Computed values

Formula & Space group & Theory & Remark & Energy of mixing from Pd3Cd and Pd3Ga in the P63/mmc structure [meV/atom] \\
\hline
hexagonal GaCdPd6 & P-6m2 & DFT-r2SCAN & doubtful: the cell and its end members may not have kept one structure & 17.31 \\